First-principles data

formula & symmetry & case & method & remark & result \\
\hline
BaMo$_3$Te$_3$ & No. 176 & - & r2SCAN & - & bulk modulus K 51 GPa \\
Ti$_7$TaN$_8$ & No. 225 & S as a dilute alloying solute & r2SCAN & - & solution energy of S on the N site 0.46 eV; N-site substitutional solution enthalpy of S at solute saturation 2.36 eV; misfit volume of substitutional sulfur on the nitrogen sublattice 10.7 Å³ \\
Sn$_7$Ge$_{16}$RuO$_{48}$ & No. 1 & - & r2SCAN & - & volumetric mass density 5.01 g cm⁻³; signed distance to the hull of all other phases (positive above) 90 meV atom⁻¹; E$_{coh}$ per atom 4.88 eV atom⁻¹ \\
ordered ZnSe$_{0.5}$S$_{0.5}$ & No. 115 & start: r²SCAN & G0W0@r2SCAN & - & smallest vertical quasi-particle gap at the G₀W₀ level with an r²SCAN reference 3.14 eV; energy difference between the lowest direct and fundamental quasiparticle gaps (G₀W₀, r²SCAN starting point) 0.00 eV \\
LiB & No. 194 & - & r2SCAN, harmonic & - & lowest zone-centre optical mode frequency calculated with r2SCAN (negative if imaginary) -99 cm⁻¹; ω$_{max}$(Γ) (r2SCAN, no LO-TO splitting) 1403 cm⁻¹; min. cell-doubling phonon freq. (r2SCAN, imaginary as negative) -63 cm⁻¹; largest-magnitude imaginary frequency in the r2SCAN phonon spectrum (shown as negative, 0 if none) -99 cm⁻¹; highest frequency in the r²SCAN phonon dispersion 1457 cm⁻¹ \\
HfTaN & No. 129 & Cl interstitial ($\mathrm{Cl_{i}}$) & r2SCAN & with the framework broken & single-atom chlorine binding energy in the host -1.58 eV \\
Lu$_5$Pb$_3$ & No. 193 & - & r2SCAN & - & modulus of rigidity (G) 46 GPa; tensile modulus 113 GPa \\
Sc$_{32}$Mg$_{16}$BO$_{16}$ & No. 160 & NM calculation & r2SCAN & - & volumetric mass density 3.10 g cm⁻³; E$_{coh}$ per atom 4.76 eV atom⁻¹; density of states at the Fermi energy 0.579 per eV per atom \\
Ge$_3$Te$_4$ & No. 19 & (100) facet & r2SCAN+rVV10 & - & γ$_{surf}$ 0.22 J/m² \\
Sr$_3$(BO$_3$)$_2$ & No. 167 & - & an estimate of Ce³⁺'s light (r2SCAN+U ΔSCF and a learned potential's force constants, scaled to measurement) & - & predicted energy of the 5d–4f luminescence of Ce³⁺ 3.09 eV \\
FeGe8As7Te20 & Cm & - & r2SCAN+rVV10 & - & volumetric mass density 6.28 g cm⁻³; signed distance to the hull of all other phases (positive above) 41 meV atom⁻¹; E$_{coh}$ per atom 3.03 eV atom⁻¹ \\
Gd2FeNi & P63/mmc & - & r2SCAN & - & bulk modulus K 47 GPa \\
Sc$_2$Mo$_3$Ge$_4$ & No. 62 & - & r2SCAN & - & bulk modulus K 162 GPa \\
ScGeSe3 & R-3 & - & r2SCAN+rVV10 & - & cell volume per atom 24.8 Å^3/atom \\
Li$_4$BaMg$_2$ & No. 139 & - & r2SCAN+rVV10 & - & cell volume per atom 26.4 Å^3/atom \\
MoZn7 & Fm-3m & interstitial P & r2SCAN & - & partial atomic volume of a single added P atom 20.3 Å³; Δμ$_{tot}$ of the cell upon incorporation of a single P atom 0.00 μ_B \\
TaMo$_4$Si$_3$ & No. 140 & (211) facet & r2SCAN & - & γ$_{surf}$ 2.36 J/m² \\
Ba2ZnGe2S7 & P-421m & - & r2SCAN+rVV10 & - & hole self-trapping energy 0.208 eV; separation between the STH level and the top of the valence band 0.78 eV \\
NaUO$_3$ & No. 62 & - & r2SCAN+U & - & reaction energy for O$_2$ evolution 6.79 eV per molecule; mass loss as O$_2$ in the first decomposition step 1.7 % \\
YPt$_3$Al$_2$ & No. 194 & - & r2SCAN & - & cell volume per atom 17.1 Å^3/atom \\
CoRu & No. 51 & (100) facet & r2SCAN & - & r2SCAN-calculated hydrogen adsorption energy ΔE_H -0.62 eV; r2SCAN-calculated sulfur adsorption energy ΔE_S -2.41 eV; r2SCAN adsorption energy of H relative to that of S 1.80 eV \\
ThNb$_2$N$_4$ & No. 63 & - & HSE06 & - & calculated energy gap 0.00 eV \\
anti-Th3P4-type La$_4$Sb$_3$ & - & (110) facet & r2SCAN & - & γ$_{surf}$ 0.90 J/m² \\
SrZn2P2 & P-3m1 & - & HSE06 with spin-orbit coupling where it matters, averaged at 300 K, over all directions & - & average effective mass of holes with the HSE06 hybrid functional 0.42 m0 \\
HfTi2C3 & Immm & dilute Cu solute & r2SCAN & - & solution enthalpy ΔH$_{sol}$ of copper 2.44 eV; ΔH$_{sol}$(Cu) at saturation 2.44 eV; change in crystal volume on incorporating a single copper impurity 9.4 Å³; enthalpy of solution at saturation relative to that from the pure element 0.00 eV \\
CaMn$_7$O$_{12}$ & No. 204 & - & r2SCAN & - & maximum atomic magnetic moment μ$_{max}$ 3.37 μ_B; μ$_{0M}$ 1.58 T; magnitude of the spin polarization at the Fermi level 100 %; ferromagnetic stabilization energy relative to the lowest competing magnetic order 11 meV per magnetic atom \\
wolframite-type MnMoO4 & P2/c & - & r2SCAN+U & - & frequency of the softest optical mode at the Brillouin-zone center 99 cm⁻¹ \\
ZnIn4P4S & R3m & - & DD-r2SCANH with spin-orbit coupling & - & lowest direct band-to-band transition energy minus band gap in DD-r2SCANH 0.00 eV \\
TiNb & Cmmm & - & r2SCAN & - & volumetric mass density 6.59 g cm⁻³; signed distance to the hull of all other phases (positive above) 47 meV atom⁻¹; E$_{coh}$ per atom 5.51 eV atom⁻¹; density of states at the Fermi energy 1.23 per eV per atom \\
Nb$_2$Au$_3$ & No. 139 & (001) facet & r2SCAN & - & r2SCAN-calculated hydrogen adsorption energy ΔE_H 0.03 eV; r2SCAN-calculated chlorine adsorption energy ΔE_Cl -1.03 eV; r2SCAN adsorption energy of H relative to that of Cl 1.07 eV \\
Ba$_6$IrO$_2$ & No. 15 & - & r2SCAN+rVV10 & - & net magnetic moment μ 0.07 μB per atom \\
Co3Si & P63/mmc & - & r2SCAN & - & maximum atomic magnetic moment μ$_{max}$ 1.43 μ_B; μ$_{0M}$ 1.09 T; magnitude of the spin polarization at the Fermi level 28 %; ferromagnetic stabilization energy relative to the lowest competing magnetic order 15 meV per magnetic atom \\